Computed values

Task: estimate the rMS-RPBEl result for Mg4STe3 [No. 8].
Answer: volume 31.7 Å³ per atom

Q: What does r2SCAN+rVV10 give for SnNiNb [No. 216] (3 GPa)?
A: The calculated band gap is 0.00 eV.

Task: estimate the LDA result for Al4AsSb3 [No. 115].
Answer: hole mass (harmonic mean over directions) 0.168 m_e

Q: What does r²SCAN give for NaScPb2O6 [R3] (remark: doubtful)?
A: The hole mass (harmonic mean over directions) is 3.149 m_e.

Q: What does r²SCAN give for AgIrCo [No. 107] (using the CoNiAg cell parameters)?
A: The mean distance to the nearest neighbour is 2.514 Å and the mean distance from the Ir site to its 12 nearest neighbours is 2.637 Å.

Task: estimate the PBEsol+D3(BJ) result for Cu4CdSrO6 [No. 25] (remark: doubtful: it includes the strain energy of another functional's geometry).
Answer: energy of mixing from SrCu2O3 and CdCu2O3 in the Pmmn structure 8.619 meV/atom

Task: estimate the r²SCAN result for Al3InN2As2 [No. 156].
Answer: lattice constant a 3.662 Å, lattice constant c 12.07 Å, density 4.424 g/cm³, mean distance to the nearest neighbour 2.163 Å, shortest distance from N to its first shell of neighbours 1.878 Å and longest distance from N to its first shell of neighbours 2.180 Å

Q: What does CHGNet 0.3.0 (machine-learned potential) give for Ti6SeO5 [No. 189] (+2% biaxial strain in (10-10), no Poisson relaxation)?
A: The energy relative to the unstrained cell is 9.688 meV/atom and the mean in-plane stress, positive in tension is 6.147 GPa.

Q: What does DD-r2SCANH give for BaS2 [No. 140] (+1.5% biaxial strain in (001), no Poisson relaxation)?
A: The calculated smallest direct gap is 3.323 eV.

Task: estimate the r2SCAN+D3(BJ) result for Ca2SrBaO2Te2 [No. 156].
Answer: mean electron mass 0.39 electron masses

Task: estimate the r2SCAN+rVV10 result for TiNi6Si4 [P-6m2].
Answer: density of states within about 0.4 eV of the Fermi level 0.501 states/eV per atom

Task: estimate the r2SCAN+D3(BJ) result for SnHfS3Se [No. 6].
Answer: volume 23.8 Å³ per atom

Task: estimate the LDA result for CaBaOTe [No. 186].
Answer: volume 28.8 Å³ per atom

Q: What does r²SCAN give for B2NAs [No. 160]?
A: The lowest optical phonon at the zone centre (negative if imaginary) is 123.9 cm⁻¹.

Q: What does HSE06 give for ZrMgSb [No. 129]?
A: The bulk modulus is 76 GPa.

Q: What does HSE06 give for V2B3 [No. 63] (+2% (001) biaxial strain)?
A: The calculated band gap is 0.00 eV.